First-principles data

r²SCAN run on Mg6NiAu5 in Cmmm finished: n(Ni 3d) per atom summed over filled states = 9.1, normalized first moment of the occupied Ni 3d projected density of states about E_F = -1.30 eV, n(Au 5d) per atom summed over filled states = 9.8, normalized first moment of the occupied Au 5d projected density of states about E_F = -5.15 eV
r2SCAN+rVV10 shifted to the HSE06 gap run on K2HgSiTe4 in I-42m, tetragonal finished: static index of refraction (electronic only) = 2.71, high-frequency relative permittivity = 7.33, index of refraction at 589 nm = 3.30, Δn (long-wavelength limit) = 0.371, optical birefringence at 589 nm = 0.463, direct absorption onset at α = 1 μm⁻¹ = 1.71 eV
r2SCAN shifted to the HSE06 gap run on Cs2Na3H5 in C2/m, monoclinic finished: RI at 589 nm (close to the ab-plane normal) = 1.72, index of refraction for b-polarized light (589 nm) = 1.72, principal refractive index at 589 nm (9° from a) = 1.74
r2SCAN+rVV10 run on TlBSe4 in C2/c, monoclinic finished: ΔE_hull = 18 meV/atom, energy of cohesion = 3.47 eV atom⁻¹, crystal density = 5.63 g cm⁻³, SOC-corrected formation energy = -0.205 eV atom⁻¹